Calculated properties

| compound | space group | case | functional | remark | surface energy [J/m²] |
|---|---|---|---|---|---|
| YGaGe | P3m1 | (11-20) surface, 6.2 Å film | HISS | doubtful: it includes the strain energy of another functional's geometry | 1.04 |
| CuZnAs | P-3m1 | (0001) surface, 21.6 Å film | WC | doubtful: it includes the strain energy of another functional's geometry | 0.58 |
| HgBiAs | R3m | (11-20) surface, 6.0 Å film | SG4 | doubtful: it includes the strain energy of another functional's geometry | 0.37 |
| tantalum vanadium molybdenum carbide (TaVMoC2) | R3m, #160 | (11-20) surface plane, 9.1 Å slab | HISS+SOC | doubtful: it includes the strain energy of another functional's geometry | 3.26 |
| (100)-oriented Zr2N2O surface | I4/mmm, #139 | 8.0 Å slab | LDA | doubtful: it includes the strain energy of another functional's geometry | 1.22 |
| gallium bismuth oxide (GaBiO4) | Cmmm, #65 | (100) surface plane, 9.9 Å slab | PBEsol+D3 | doubtful: it includes the strain energy of another functional's geometry | 1.65 |
| Pt6Ni5Al | C2/m | (100) surface, 19.4 Å film | PET-OMat-S (machine-learned potential) | - | 1.59 |
| TiAu4 | I4/m | (101) surface, 10.1 Å film | r²SCAN | - | 1.55 |
| (010)-oriented RhAsS surface | Pca21, #29 | 17.3 Å slab | HISS | doubtful: it includes the strain energy of another functional's geometry | 1.69 |
| La-Au-Cu compound LaAuCu2 | R3m, #160 | (11-20) surface plane, 4.3 Å slab | MACE-MPA-0 (machine-learned potential) | - | 0.92 |
| cadmium zinc sulfide (Cd4ZnS5) | Imm2, #44 | (100) surface plane, 4.0 Å slab | GGA-PBEsol | - | 0.36 |
| (100)-oriented Pt2LaB2C surface | I4/mmm, #139 | 5.8 Å slab | r2SCAN+SOC | doubtful: it includes the strain energy of another functional's geometry | 1.87 |